Simulation summary

DFT-PBEsol predicts that SrCaNI in P-3m1 (remark: without LO-TO splitting) has a highest optical phonon frequency at Γ of 438 1/cm.